DFT results

When the reaction CH3CH2I* → CH3CHI* + H* on Mo(110) precovered with 4.5 N(CH3)2 per nm² (1.12 nm² cell) is calculated with rev-vdW-DF2 (remark: this method missed its lab check on clean surfaces' barriers; the layer rearranges into a higher form than its reference, and a lower one may exist; a reactant or product has no intact minimum; further bonds break past the saddle), the energy of the transition state relative to the gas-phase reactant is 1.28 eV.

We ran rev-vdW-DF2 on the reaction H2O* → OH* + H* on Ru(10-15) precovered with 1.2 DMBD per nm² (1.69 nm² cell, dmbd: 2,3-dimethylbutadiene) (remark: this method missed its lab check on clean surfaces' barriers; any barrier to entering the layer is left out) and found that its energy of the transition state relative to the gas-phase reactant is -0.34 eV.